Crystal  Space group  Method  N(E) within ~0.4 eV of EF [states/eV per atom]
HfSnSe2Te2  P-3m1  HSE06+D3(BJ)  0.100